DFT results

When C on O's site next to C on O's site in monoclinic ZrO2 [P21/c] (charge -1, spin 1/2, on the O site with 4 Zr at a mean 2.21 Å and the O site with 3 Zr at a mean 2.09 Å, about C1 symmetry, nucleus: Zr with 6 O at 2.08 to 2.29 Å and 1 C at 2.38 Å, 3.72 Å from the atom with the most spin) is calculated with DD-PBE0 on HSE06 geometries (remark: hardly checked against measurements for such a metal; this charge is never the stable one; the orbital term is left out, and may be large; the isotropic part lacks core polarization), the Zr-91 spin-dipolar hyperfine constant A_dip (A∥ = A_iso + 2A_dip) is -4.84 MHz.
We ran DD-PBE0 on HSE06 geometries on Sr_Hf–C_O in ordered Hf0.5Zr0.5O2 [Pc] (polar orthorhombic phase, Hf and Zr in alternate (001) planes, charge +1, spin 1/2, on the O site with 2 Hf and 2 Zr at a mean 2.19 Å, about C1 symmetry, nucleus: Zr with 7 O at 2.01 to 2.31 Å, 3.26 Å from the atom with the most spin) (remark: this charge is never the stable one; the isotropic part lacks core polarization) and found that its Zr-91 spin-dipolar hyperfine constant A_dip (A∥ = A_iso + 2A_dip) is -2.11 MHz.